Computed values

Compound & Space group & System & Functional & Near-Fermi-level density of states (DOS, window half-width ≈ 0.4 eV) [states/eV per atom] \\
\hline
Ta2Nb2Ru & I4/mmm & Hf substituting for Ta, 1 in 10 & r²SCAN & 0.636 \\